{"compound": "As2Se3 (amorphous)", "system": "reaction As-Se + NH3 → As-NH2 + H-Se of one molecule with one As-Se bond, TS structure for a 2.42 Å scissile bond chosen as representative, where the attacked arsenic has 3 Se ligands and the leaving selenium binds 2 As at 100° to the bond", "method": "r²SCAN+rVV10", "remark": "a learned potential made the glass", "net charge on the attacked As by Bader partitioning [e]": 0.83, "net atomic charge of the leaving Se from Bader analysis [e]": -0.28, "partial charge (Bader) on the molecule's N [e]": -1.27, "Bader charge on the transferred H atom [e]": 0.18}